How well do first-principles methods describe HoAl (Pbcm)?

### Melting point
| source | value | notes |
|---|---|---|
| lab | 1115 °C, or 1388 K | incongruent (peritectic decomposition) |
| PET-OMat corrected by r2SCAN, by thermodynamic integration | 1474 K | calculated |

### Density
| source | value | notes |
|---|---|---|
| lab | 6.892 g/cm³ | X-ray density |
| DFT (r2SCAN) | 6.97 g/cm³ | calculated |
| DFT (PBE) | 6.88 g/cm³ | calculated |